With DFT-r2SCAN, we obtain for Ag$_{2}$CrSe$_{2}$F (Pmmn, #59) a calculated density of 6.70 g/cm3.

Calculations on Ba2SrPt (Cmmm) with r2SCAN+rVV10 (remark: elastically unstable) yield a calculated density of 4.77 g/cm3.

Calculations on Cu$_{2}$MnF$_{8}$ (I-42m, #121) with r2SCAN+U yield a calculated density of 4.85 g/cm3.

Calculations on MnCrTiO6 (P42nm) with r2SCAN+U yield a calculated density of 4.75 g/cm3.

With r2SCAN+rVV10, we obtain for AsSe$_{2}$ (C2/m, #12) a calculated density of 5.04 g/cm3.

With DFT-r2SCAN, we obtain for LaRuP (P2$_{1}$3, #198) (remark: elastically unstable) a calculated density of 7.23 g/cm3.

Calculations on Fe$_{6}$AlGe (P-6m2, #187) with DFT-r2SCAN yield a calculated density of 7.39 g/cm3.

With r2SCAN+rVV10, we obtain for K$_{2}$NbCl$_{6}$ (P4/mnc, #128) a calculated density of 2.69 g/cm3.

Calculations on Ca2Y3Mg2 (Cmmm) with DFT-r2SCAN yield a calculated density of 2.84 g/cm3.

With DFT-r2SCAN, we obtain for Ga$_{8}$Al$_{3}$ (C2/m, #12) a calculated density of 5.64 g/cm3.

With DFT-r2SCAN, we obtain for Cu$_{2}$IrGa (F-43m, #216) (remark: elastically unstable) a calculated density of 12.5 g/cm3.

With DFT-r2SCAN, we obtain for FePd4CuGa2 (P4/mmm) (remark: elastically unstable) a calculated density of 10.2 g/cm3.

With DFT-r2SCAN, we obtain for Ce$_{3}$NbO$_{4}$S$_{3}$ (Pbam, #55) a calculated density of 5.66 g/cm3.

With DFT-r2SCAN, we obtain for UPd2Si2 (I4/mmm) a calculated density of 9.79 g/cm3.

With r2SCAN+U, we obtain for Sr$_{4}$Ni$_{3}$O$_{9}$ (P321, #150) a calculated density of 5.55 g/cm3.

Calculations on Ni$_{4}$Zn$_{3}$In (R-3m, #166) with DFT-r2SCAN (remark: elastically unstable) yield a calculated density of 9.06 g/cm3.